First-principles data

- Cd₃Hg₂Se₂Te₈Zn₅ (Pm, monoclinic): PET-OMat-S (machine-learned potential) bulk modulus 39 GPa
- CuAl2-type AgIn₂: AM05 density of states within about 0.4 eV of the Fermi level 0.397 states/eV per atom